{"formula": "LaZr₄S₈", "sg": "#166", "xc": "DFT-r2SCAN", "resistivity times mean free path along worst axis [×10⁻¹⁶ Ω m²]": 217}
{"formula": "ScZrAl2", "sg": "P4/mmm", "xc": "DFT-r2SCAN", "resistivity times mean free path along worst axis [×10⁻¹⁶ Ω m²]": 17.0}
{"formula": "Mg₃Ag₂Ga₂", "sg": "#71", "xc": "DFT-r2SCAN", "resistivity times mean free path along worst axis [×10⁻¹⁶ Ω m²]": 17.4}
{"formula": "Ni₃PtAl₄", "sg": "#123", "xc": "DFT-r2SCAN", "resistivity times mean free path along worst axis [×10⁻¹⁶ Ω m²]": 10.2}
{"formula": "Y₂RuIrGa", "sg": "#44", "xc": "DFT-r2SCAN", "resistivity times mean free path along worst axis [×10⁻¹⁶ Ω m²]": 27.5}
{"formula": "WNi₂Cu", "sg": "#123", "xc": "DFT-r2SCAN", "resistivity times mean free path along worst axis [×10⁻¹⁶ Ω m²]": 10.3}
{"formula": "BaSrNi2P2", "sg": "P-3m1", "xc": "DFT-r2SCAN", "resistivity times mean free path along worst axis [×10⁻¹⁶ Ω m²]": 213, "spin polarisation of current [%]": -9}
{"formula": "GdPt₂Sn", "sg": "#194", "xc": "DFT-r2SCAN", "resistivity times mean free path along worst axis [×10⁻¹⁶ Ω m²]": 24.4, "spin polarisation of current [%]": -17}
{"formula": "ScHf", "sg": "R-3m", "xc": "DFT-r2SCAN", "resistivity times mean free path along worst axis [×10⁻¹⁶ Ω m²]": 101}
{"formula": "Zr₂TiNiPd₃As₄", "sg": "#6", "xc": "DFT-r2SCAN", "resistivity times mean free path along worst axis [×10⁻¹⁶ Ω m²]": 172}
{"formula": "HfTi₂Zn", "sg": "#123", "xc": "DFT-r2SCAN", "resistivity times mean free path along worst axis [×10⁻¹⁶ Ω m²]": 25.0}
{"formula": "BaCa2Al", "sg": "P4/mmm", "xc": "DFT-r2SCAN", "resistivity times mean free path along worst axis [×10⁻¹⁶ Ω m²]": 169}